We ran HSE06 on Al<sub>2</sub>BeS<sub>4</sub> [I-42m, no. 121] and found that its V/N is 19.2 Å³ per atom. When BaSi7P10 [P1] is calculated with PBEsol, with HSE06's band energies (remark: not converged), the hole transport relaxation time τ<sub>h</sub> is 13 fs, the hole weighted mobility μ<sub>w</sub> (mobility × DOS mass^(3/2)) is 63 cm² V⁻¹ s⁻¹ and the ambipolar mobility μ<sub>a</sub> is 31.1 cm² V⁻¹ s⁻¹. We ran r2SCAN on BaLaMgRuO6 [Pc] and found that its net spin moment is 0.00 μB per atom. When CsKO<sub>3</sub>Ti [C2/c, no. 15] is calculated with r2SCAN, the net spin moment is 0.00 μB per atom. We ran r2SCAN on AlC<sub>4</sub>Sc<sub>3</sub> [Immm, no. 71] and found that its phonon-limited resistivity at 300 K along the most conductive direction (r2SCAN, with any spin-orbit correction) is 20.27 μΩ cm. When SrErZn4 [P6/mmm] is calculated with anisotropic Eliashberg theory in r²SCAN, the anisotropic Eliashberg T<sub>c</sub> (r2SCAN) is 0.2 K. We ran r2SCAN on the (100) facet of BiIrZr [F-43m, no. 216] and found that its surface energy per unit area is 1.67 J/m2. When As<sub>2</sub>SeTe<sub>2</sub> [R-3m, no. 166] is calculated with strained cells' levels (r²SCAN, without spin-orbit coupling), the hole deformation potential is 2.8 eV. When Ge<sub>3</sub>NaSbTe<sub>5</sub> [R3m, no. 160] is calculated with r²SCAN+rVV10, the computed energy band gap is 0.88 eV. When Tm3B5O12 [Pmna] is calculated with Boltzmann equation in r²SCAN, the ratio of coherence conductivity κ<sub>c</sub> to total lattice thermal conductivity κ<sub>L</sub> at 300 K (BTE with the r2SCAN functional) is 9.34 %, the ⟨Γ/ω⟩ (phonon BTE, r2SCAN, 300 K) is 1.08 %, the orientation-averaged phonon thermal conductivity at 300 K from r²SCAN Boltzmann transport calculations is 7.52 W/m·K and the average lattice thermal conductivity at 300 K for a grain size of 20 nm (r2SCAN) is 2.55 W/m·K. We ran r2SCAN on La3AlO6 [Cmc21] and found that its r2SCAN high-frequency relative permittivity is 3.89. When Be<sub>2</sub>MgTe<sub>3</sub> [Cmc2<sub>1</sub>, no. 36] (temperature: 300) is calculated with r2SCAN, the highest principal lattice thermal conductivity (LTC) at 300 K from an r2SCAN phonon BTE calculation is 18.84 W/m·K, the r2SCAN-BTE orientationally averaged lattice thermal conductivity at 300 K in the isotopically pure limit is 20.84 W/m·K, the Γ<sub>4ph</sub>/Γ<sub>total</sub> of heat-carrying phonons at 300 K (r2SCAN, BTE) is 11.1 %, the κ-weighted median phonon MFP (r2SCAN, BTE, 300 K) is 125.1 nm, the lattice thermal conductivity along the a axis at 300 K from the Boltzmann transport equation with r2SCAN is 15.71 W/m·K and the BTE-calculated b-direction phonon thermal conductivity κ<sub>ph</sub> at 300 K in r2SCAN is 17.44 W/m·K.